Computed values

formula, symmetry, system, theory, result
SnNi₅, Cmmm, -, SevenNet-l3i5 (machine-learned potential), lowest ω_opt(Γ) (< 0 if imaginary) 107.9 cm^-1
ZrHfY₂N₂O₄, C2, at the lattice parameters of La₂HfZrN₂O₄, r2SCAN meta-GGA, lowest ω_opt(Γ) (< 0 if imaginary) 57.23 cm^-1; average high-frequency dielectric constant 5.529; directionally averaged long-wavelength refractive index 2.351